First-principles data

T2-MgAl2C2 (P-3m1) by PET-OMAD-S (machine-learned potential) -> arithmetic mean of the Voigt and Reuss shear moduli 87.45 GPa, isotropic Young's modulus in the Voigt–Reuss–Hill (VRH) scheme 216.7 GPa, C11 320.6 GPa, C12 87.77 GPa, C13 52.68 GPa, C33 237.6 GPa
InGa5Al2O12 (P1) by DFT-PBEsol -> arithmetic mean of the Voigt and Reuss shear moduli 76.83 GPa, isotropic Young's modulus in the Voigt–Reuss–Hill (VRH) scheme 202.9 GPa, ω_max(Γ) of the simulation cell 736.2 1/cm, energy relative to the composition-weighted average of In3AlO6 and Ga3AlO6 in their R-3 forms 13.50 meV per atom, Poisson's ratio (Hill) 0.320, longitudinal sound velocity vl (polycrystalline) 7.047 km s⁻¹
AgCuZnSiTe4 (I-4) by DFT-PBEsol -> arithmetic mean of the Voigt and Reuss shear moduli 21.07 GPa, isotropic Young's modulus in the Voigt–Reuss–Hill (VRH) scheme 56.01 GPa, C11 72.78 GPa, C12 44.34 GPa, C13 46.20 GPa, C33 72.23 GPa
Ta2WTi3 (Amm2) by EAM (force field) -> arithmetic mean of the Voigt and Reuss shear moduli 57.25 GPa, isotropic Young's modulus in the Voigt–Reuss–Hill (VRH) scheme 153.4 GPa, Poisson's ratio (Hill) 0.340, longitudinal sound velocity vl (polycrystalline) 4.649 km s⁻¹, transverse wave speed cT in a polycrystalline solid 2.290 km s⁻¹, elastic-constant Debye temperature TD 295.0 K
Hg3SSe2 (Cc) by PET-MAD-S 1.6 (machine-learned potential) -> arithmetic mean of the Voigt and Reuss shear moduli 12.84 GPa, isotropic Young's modulus in the Voigt–Reuss–Hill (VRH) scheme 35.42 GPa, Poisson's ratio (Hill) 0.380, longitudinal sound velocity vl (polycrystalline) 2.933 km s⁻¹, transverse wave speed cT in a polycrystalline solid 1.292 km s⁻¹, elastic-constant Debye temperature TD 142.2 K
Sr2NiI6 (C2/m) by rVV10 -> arithmetic mean of the Voigt and Reuss shear moduli 11.27 GPa, isotropic Young's modulus in the Voigt–Reuss–Hill (VRH) scheme 29.14 GPa, largest atomic spin magnetic moment 1.304 Bohr magnetons, Poisson's ratio (Hill) 0.293
Na3VS2Se2 (Cmm2) by PET-MAD-S 1.6 (machine-learned potential) -> arithmetic mean of the Voigt and Reuss shear moduli 4.30 GPa, isotropic Young's modulus in the Voigt–Reuss–Hill (VRH) scheme 11.24 GPa, ω_max(Γ) of the simulation cell 479.4 1/cm, Poisson's ratio (Hill) 0.308, longitudinal sound velocity vl (polycrystalline) 2.987 km s⁻¹, transverse wave speed cT in a polycrystalline solid 1.574 km s⁻¹
LiSi2As3 (Imm2) by DFT-PBEsol -> arithmetic mean of the Voigt and Reuss shear moduli 25.00 GPa, isotropic Young's modulus in the Voigt–Reuss–Hill (VRH) scheme 65.06 GPa, Poisson's ratio (Hill) 0.301, longitudinal sound velocity vl (polycrystalline) 4.848 km s⁻¹, transverse wave speed cT in a polycrystalline solid 2.587 km s⁻¹, elastic-constant Debye temperature TD 310.3 K
Mg2Pb2PAs3 (C2) by DFT-PBEsol -> arithmetic mean of the Voigt and Reuss shear moduli 18.26 GPa, isotropic Young's modulus in the Voigt–Reuss–Hill (VRH) scheme 48.46 GPa, ω_max(Γ) of the simulation cell 335.7 1/cm, Poisson's ratio (Hill) 0.327, longitudinal sound velocity vl (polycrystalline) 3.670 km s⁻¹, transverse wave speed cT in a polycrystalline solid 1.860 km s⁻¹
Ag5Sn (R32) by MACE-MPA-0 (machine-learned potential) -> arithmetic mean of the Voigt and Reuss shear moduli 19.02 GPa, isotropic Young's modulus in the Voigt–Reuss–Hill (VRH) scheme 51.94 GPa, C11 91.36 GPa, C12 59.21 GPa, C13 45.00 GPa, C33 98.71 GPa
YTaN2 (R-3m) by PET-OMAD-S (machine-learned potential) -> arithmetic mean of the Voigt and Reuss shear moduli 140.4 GPa, isotropic Young's modulus in the Voigt–Reuss–Hill (VRH) scheme 352.5 GPa, C11 415.6 GPa, C12 131.1 GPa, C13 171.0 GPa, C33 380.7 GPa
Ag4Au4Ge (I4/mmm) by DFT-PBEsol -> arithmetic mean of the Voigt and Reuss shear moduli 26.70 GPa, isotropic Young's modulus in the Voigt–Reuss–Hill (VRH) scheme 75.15 GPa, C11 185.8 GPa, C12 96.22 GPa, C13 122.9 GPa, C33 163.2 GPa